First-principles data

InGaAl2Se6 (R3)
functional: PBE
E_f: -0.59 eV atom⁻¹

Ta2Re2SeTe7 (P3m1)
functional: PET-OMat-S (machine-learned potential)
remark: doubtful: it includes the strain energy of another functional's geometry
E_f: -0.11 eV atom⁻¹

Ti2SnSrO6 (#121)
functional: PBE
E_f: -2.67 eV atom⁻¹

GaIn3Te2Se2 (#5)
functional: LDA
remark: doubtful: it includes the strain energy of another functional's geometry
E_f: -0.34 eV atom⁻¹